Calculated properties

crystal  symmetry  theory  interband ε2 (3 eV)  interband ε2 (5 eV)
W5Ge3  I4/mcm  r²SCAN  20  12